DFT results

Crystal & Space group & Functional & Result \\
\hline
Cs2PbCl6 & P-3m1 & r2SCAN+rVV10 & net magnetic moment 0.00 μB/atom \\
PrRh₂IrB₂ & P6/mmm, no. 191 & r2SCAN+rVV10 & spin polarisation of the current, negative for the minority spin 0.0 %; root-mean-square Fermi velocity 5.10 10⁵ m/s; lowest plasma frequency of any direction 2.97 eV; resistivity times mean free path 12.3 10⁻¹⁶ Ω m²; resistivity times mean free path, along the best axis 5.9 10⁻¹⁶ Ω m²; resistivity times mean free path, along the worst axis 26.8 10⁻¹⁶ Ω m² \\